Computed values

| Compound | Symmetry | System | Theory | Result | measured |
|---|---|---|---|---|---|
| NiPt4CrP | P4/mmm, #123 | - | AM05 | net magnetization 0.44 μB per atom | - |
| normal spinel magnesium aluminum oxide | - | uniaxial strain ∥ [111]: -0.75% | r2SCAN-L | reflectivity R(λ = 589 nm) 6.959 %; refractive index at 589 nm 1.717; 589 nm extinction coefficient 0.000; refractive index at 193 nm 1.965; 193 nm extinction coefficient 0.158 | unstrained MgAl2O4 (spinel, Fd-3m): refractive index = 1.723 (at 589 nm, synthetic) |